First-principles data

Crystal  Space group  System  Functional  Remark  Result
corundum (Al2O3)  -  substitutional silver on the aluminum site, charge -1, spin 1/2, about C1 symmetry, nucleus: O with 3 Al at 1.83 to 1.97 Å and 1 Ag at 2.17 Å, 2.17 Å from the atom with the most spin  r2SCAN on HSE06 geometries  in a test radical the isotropic part was over 25% off the all-electron value  ¹⁷O isotropic hyperfine coupling constant -63.9 MHz; A_dip(¹⁷O) (A∥ = A_iso + 2A_dip) -24.7 MHz
bixbyite In2O3  Ia-3, no. 206  substitutional fluorine on the oxygen site paired with an indium monovacancy, indium site having 6 oxygen neighbours, mean distance 2.19 Å, excess of spin-up over spin-down worth 1 μB at charge +1 and 0 μB at charge 0  DD-r2SCAN  one charge is never the lowest (negative U); the host also self-traps holes; such values missed their lab check  photon energy of vertical emission on hole capture at charge 0, if radiative 0.84 eV
single phosphorus atom on a pristine suspended single-layer 1H-MoS2 membrane  -  -  rev-vdW-DF2 on r2SCAN+rVV10 geometries  r2SCAN+rVV10 missed the one such barrier measured; the atom probably desorbs more easily than it passes; partly strain, at r2SCAN+rVV10's lattice constant  energy barrier from its landing spot through the sheet to the opposite side 3.02 eV
Al(iPr-amd)Cl2 adsorbed on Al/Cu-terminated η2-CuAl(001) (axes b < c < a)  -  iPr-amd: N,N'-diisopropylacetamidinate  RPBE//rev-vdW-DF2  the same calculation in rev-vdW-DF2 missed its lab check  adsorption energy, with more negative values meaning stronger binding 0.27 eV; ΔE_form, energy zero set by solid Al and CH4, NH3, HCl and H2 gases 5.22 eV
a-GaZnO (Ga:Zn = 1:2)  -  O atom (bonded to 1 Ga and 3 Zn; 2.63 Å from the defect) at an O vacancy holding one H (charge -1; as H on metal; the missing O was bonded to 2 Ga and 1 Zn; nearest metals Zn at 1.8 Å, Ga at 1.9 Å, Ga at 2.1 Å, Zn at 2.7 Å and Ga at 3.4 Å)  HSE06 on r2SCAN geometries  such values missed their lab check; a learned potential made the glass; metals trap two of the electrons, and in HSE06 such forms are almost never as stable as charge +1  ¹⁷O quadrupole coupling C_Q (eQV_zz/h) -1.54 MHz
ZrSi2  Cmcm, no. 63  bound F–vacancy pair, with the vacancy on the Si site,, most stable of the nonequivalent Si vacancy sites  r2SCAN  not checked against measurements  log₁₀(N_vac/N_host) for a trapped F fraction of 0.5 at T = 100 °C -26.6; log₁₀(N_vac/N_host) for a trapped F fraction of 0.5 at T = 400 °C -15.1; log₁₀(N_vac/N_host) for a trapped F fraction of 0.5 at T = 800 °C -9.8
the reaction cyclo[CH(CH3)CH2N(CH3)2SiHO]* → SiHN(CH2CH(CH3)(O))(CH3)2* on Ni(111)  -  -  r2SCAN+rVV10//rev-vdW-DF2  not checked against measurements  reaction energy for separately adsorbed reactants and products 0.63 eV
amorphous In-Zn oxide (In:Zn = 2:1)  -  In atom (bonded to 5 O at 2.08 to 2.29 Å), defect-free, quenched sample 4  HSE06 on r2SCAN geometries  such values missed their lab check, which had only other elements; a learned potential made the glass  indium-115 quadrupolar coupling C_Q -293 MHz
amorphous mixed oxide of indium, gallium and zinc in the atomic proportions 1:4:1  -  Ga atom (bonded to 5 O at 1.86 to 2.12 Å), non-defective cell, melt-quench realization 5  r2SCAN  such values missed their lab check; a learned potential made the glass  quadrupole interaction constant C_Q of the ⁷¹Ga nucleus -28.7 MHz; quadrupolar asymmetry 0.60
H-terminated Si(110) (one H per surface Si) after addition of 1.6 HF per nm²  -  recoil ejection of H from the surface, 1.25 nm² slab at 0 K, H launched along the outward normal from 0.71 Å below the top atom, 1 bond to substrate Si  HSE06 on r2SCAN geometries  the same calculation in r2SCAN missed its lab check on differences between elements' cohesive energies  unrelaxed binding energy of H (cost of removal as a neutral atom, all atoms fixed) 3.86 eV
GaN with dual cation substitution by Li (8.33%) and Si (16.7%) in the layered-hexagonal (h-BN-type) phase, layers held planar  -  unstressed, disorder represented by a single Ga36Si8Li4N48 quasirandom cell  LDA  not checked against measurements  energy relative to the wurtzite-type (B4) structure 456.1 meV per formula unit
reaction Si2H6* → SiH3SiH2* + H* on Si-terminated IrSi(011) (axes b < a < c) precovered with 4.4 PF3 per nm²  -  periodic surface cell of 1.57 square nanometres  rev-vdW-DF2  this method missed its lab check on clean surfaces' barriers; the saddle has no imaginary mode on a rigid slab; any barrier to entering the layer is left out  apparent activation barrier, referenced to the gas-phase reactant -0.18 eV
ligand-dissociation step Rh(cyclo[C(CH2)CHCHCHCH])* ⟶ Rh* + cyclo[C(CH2)CHCHCHCH]* at the Rh(100) surface  -  -  rev-vdW-DF2  -  dTS(Rh-C), breaking bond 2.42 Å; ν_imag of the transition state (magnitude, slab frozen) 40 cm-1; total net Bader charge of the adsorbed species in the TS geometry -0.26 e; zero-point energy contribution to the forward activation barrier -0.02 eV
γ-InSe  -  chromium interstitial  r2SCAN+rVV10 with HSE06 band edges  a lower state may be missing; a charge may not be stable; such peaks were too low in GaN  emission peak energy for radiative electron capture in charge state +2 0.80 eV
initially bare Au(100), after adsorbing 17.8 Cl per nm²  -  1.34 nm² cell  r2SCAN+rVV10  a lower structure may exist; a rebuilt layer, which a real surface needn't reach; from a provisional projection  initial (pre-modification) average ICOHP of the surviving Au–Au back bonds of a lifted surface Au that gains 4 Cl from the added atoms -0.83 eV; avg. ICOHP, intact back bonds to Au (modified surface, lifted surface Au bonded to 4 added Cl) -0.14 eV
interstitial H near the interface of SiO2 on relaxed Si0.25Ge0.75(001)  -  0.4 Å into the Si0.25Ge0.75 from interface 1, bonded to 2 Si at charge +1, bonded to 1 Si at charge -1, Fermi level at the VBM of Si0.25Ge0.75, against H2 molecules  HISS  one site in one model; not checked against measurements  formation energy (q = +1) 0.57 eV; formation energy (q = 0) 1.47 eV
O interstitial near the amorphous Al2O3/amorphous InGaZnO4 interface  -  1.5 Å into the amorphous InGaZnO4 from interface 2, bonded to 1 Al + 1 O at charge 0, bonded to 1 Al + 2 In at charge -2, Fermi level at the VBM of amorphous InGaZnO4, against O2 molecules  HISS  one site in one model; not converged with the cell's size; not checked against measurements  formation energy (q = -1) 3.45 eV
cubic Y2O3  -  substitutional silicon on the yttrium site, charge 0, spin 1/2, on the Y site with 6 O at a mean 2.28 Å, about C1 symmetry, nucleus: Y with 6 O at 2.20 to 2.65 Å, with the most spin  PBEsol on HSE06 geometries  hardly checked against measurements for such a metal; this charge is never the stable one; the orbital term is left out, and may be large; the isotropic part lacks core polarization  ⁸⁹Y isotropic hyperfine coupling constant -80.3 MHz; axial component b of the ⁸⁹Y hyperfine tensor (where A∥ = a + 2b) -3.69 MHz
hydroxylated α-cristobalite SiO2(101) (single silanols, 4.9 OH/nm²)  -  band of the symmetric Mo-Cl stretch of Cl bonded to Mo (one mode per cell) at the reacting site before the step O-MoCl4* + AlEt3 → O-MoEtCl3* + AlEt2Cl (earlier: MoCl5 binds at O-H and loses Cl as HCl), slab model with a cell area of 1.6 nm²  r2SCAN+rVV10  not checked against measurements  IR intensity per cell with the field normal to the surface 20 km/mol
polar orthorhombic (Pca21) Hf0.5Zr0.5O2 with Ba on 6.25% of the cation sites and compensating vacancies on 3.12% of the O sites  -  (001) film at 0% biaxial strain, one quasi-random Hf15Zr15Ba2O62 cell, lowest unconstrained path found for polarization reversal in 32 formula units  HSE06 on r2SCAN+rVV10 geometries  -  theoretical E_gap (at the transition state) 5.45 eV
H-covered diamond(111) with one H per top C site  -  ordered monolayer of the alkyne C6H10 (C-H* + R-C≡CH → C-CH=CHR*, R = butyl), packing density 5.21 molecules/nm², 2 per supercell  r2SCAN+rVV10 on rev-vdW-DF2 geometries  this kind of calculation missed its lab check; such changes were mostly too negative  surface-dipole contribution to the work function change on coating (vacuum-level step, no band bending) -0.41 eV
aqueous conversion of [WO3(C6H5O)(OH)]²⁻ (distorted trigonal bipyramidal, singlet, ligand bound by 1 phenolic O) to [WO2(C6H5O)(OH)3]²⁻ (octahedral, singlet, ligand bound by 1 phenolic O)  -  balanced by liquid water; ligand, in any protonation state: phenolate  PBE0-D3(BJ)/SMD//B3LYP-D4 with no outer waters  not checked against measurements  standard Gibbs energy change (ΔG°, 25 °C) 24.3 kJ/mol
the reaction SiH4* + F* → SiH3* + HF* on Si-terminated NbSi2(10-12) precovered with 16.3 F per nm²  -  1.53 nm² cell  harmonic transition-state theory on optB88-vdW//rev-vdW-DF2  the same calculation in rev-vdW-DF2 missed its lab check on clean surfaces' barriers; the surface itself rearranges; it may split as it lands; the layer rearranges into a higher form than its reference, and a lower one may exist; the layer has a lower arrangement that the search missed; may include a further rebuilding of the surface; only an estimate, as no saddle converged  log10 of the forward rate coefficient in s⁻¹ per surface site at 200 °C, for unit coverages of the reactants -19.6; log10 of the forward rate coefficient in s⁻¹ per surface site at 300 °C, for unit coverages of the reactants -13.9; log10 of the forward rate coefficient in s⁻¹ per surface site at 400 °C, for unit coverages of the reactants -9.9
amorphous In-Ga-Zn oxide (In:Ga:Zn = 3:2:1)  -  O atom (bonded to 2 Ga and 1 Zn; 2.86 Å from the defect) at interstitial H (charge -1; as H on metal; nearest metals Zn at 1.7 Å, In at 1.8 Å, In at 2.6 Å, In at 3.3 Å and Ga at 3.7 Å)  LAK on r2SCAN geometries  such values missed their lab check; a learned potential made the glass; usually not the lowest form at this charge  ¹⁷O quadrupole coupling C_Q (eQV_zz/h) 4.60 MHz
transition state of the gas-phase protolysis Ru(MeCp)2 + CH3OH → Ru(CH3O)(MeCp) + MeCpH  -  singlet path; MeCpH: 1-methylcyclopentadiene  ωB97X-D3(BJ)  -  imaginary frequency ν‡ (absolute value) 1106 cm-1; overall charge on the first reactant's atoms by Hirshfeld (stockholder) partitioning 0.16 e
O vacancy near the interface of a HfO2 and SiO2 bilayer on Si(110), HfO2 outermost  -  0.4 Å into the amorphous SiO2 from interface 3, the second interface of SiO2 with HfO2, total charge 0, reaction: Si-Si + H2 → Si-H + H-Si  HISS  one path at one site in one model; the reactants have a lower arrangement; not checked against measurements  initial-state energy, EIS, with the lone neutral site and H2 in the gas phase as the energy zero 0.34 eV
rutile SnO2  -  substitutional mercury on the tin site, charge +1, spin 1/2, about C2h symmetry, nucleus: O with 1 Hg at 2.05 Å and 2 Sn at 2.09 to 2.13 Å, 2.65 Å from the atom with the most spin, mean of 2 alike  PBEsol on HSE06 geometries  the sign means little, as η is near 1  oxygen-17 quadrupole coupling constant (QCC) -9.82 MHz
Ta4N5  I4/m  Bi migration by the interstitial mechanism  optB86b-vdW on r2SCAN geometries  not checked against measurements; a lower path may be missing  migration barrier Em (∥ [001]) 4.68 eV; upper bound on the barrier to 3D long-range migration, Em 5.00 eV; solution energy at the highest saddle point, relative to bulk Bi 12.22 eV; diffusion barrier between interstitial sites, excluding paths that rest on a host atom's site 4.77 eV
hydrogen-terminated germanium (111) surface with a single hydrogen atom on every outermost germanium atom  -  ordered monolayer of the alkyne C12H5F17 (Ge-H* + R-C≡CH → Ge-CH=CHR*, R = 1H,1H,2H,2H-perfluorodecyl), packing density 3.61 molecules/nm², 2 per supercell  BEEF-vdW on rev-vdW-DF2 geometries  not checked against measurements  reaction energy per molecule relative to the uncoated surface and gas-phase molecules (negative = favorable) -2.55 eV
HCl-adsorbed anatase TiO2(001) (5.5 HCl/nm², initially bare)  -  removal of one surface atom as H2O(g), in-plane supercell area: 1.28 nm2  rev-vdW-DF2//r2SCAN+rVV10  not checked against measurements; a rebuilt layer, which a real surface needn't reach; an upper bound; the starting surface has a lower form  ΔE_rem (minimum over sites found, any ligands supplied by the surface) 0.94 eV
monoclinic HfO2  -  substitutional tungsten on the hafnium site paired with an oxygen monovacancy, oxygen site having 4 hafnium neighbours, mean distance 2.20 Å, excess of spin-up over spin-down worth 1 μB at charge +1 and 2 μB at charge 0  DD-r2SCAN  -  generalized coordinate change ΔQ, charge states +1/0 2.01 amu^½ Å; largest atomic displacement between the +1 and 0 charge states 0.09 Å
volume diffusion of silver in copper  -  -  r2SCAN  this method missed its lab check  energy of substitutional Ag above the most favourable Ag configuration there 0.00 eV; relative stability of the Ag_Cu–V_Cu pair (energy above the most stable Ag state there) 1.00 eV